Computed values

Sr2PtAu3 (space group Pmm2, #25); r²SCAN (remark: metallic, and in good metals electrons carry most of the heat); bulk over shear modulus: 3.54; longitudinal sound speed: 2.87 km/s; transverse sound speed: 1.30 km/s; mean sound speed: 1.46 km/s; Debye temperature: 149 K; minimum lattice thermal conductivity: 0.35 W/(m K)